Ti-site co-substituted BaTiO₃ perovskite (1 Mg + 2 Nb, 8-f.u. cell), lowest arrangement found, stress-free, space group Cm, pseudocubic axes a ≤ b ≤ c / PBEsol on r²SCAN+rVV10 geometries (remark: not checked against measurements) / average a-axis dynamical effective charge of barium 2.78 e / ⟨Z*_bb⟩ of Ba 2.81 e / avg. Ba Born effective charge (BEC, cc component) 2.81 e / average a-axis dynamical effective charge of magnesium 2.79 e / ⟨Z*_bb⟩ of Mg 2.79 e / avg. Mg Born effective charge (BEC, cc component) 2.79 e
a (110) superlattice of perovskite BaTiO3 and BaSnO3, 1 and 1 cation planes in turn, stress-free, space group P4mm, pseudocubic axes a ≤ b / PBEsol on r²SCAN+rVV10 geometries (remark: not checked against measurements) / average a-axis dynamical effective charge of barium 2.78 e / ⟨Z*_bb⟩ of Ba 2.78 e / avg. Ba Born effective charge (BEC, cc component) 2.83 e / average a-axis dynamical effective charge of tin 5.06 e / ⟨Z*_bb⟩ of Sn 5.06 e / avg. Sn Born effective charge (BEC, cc component) 4.53 e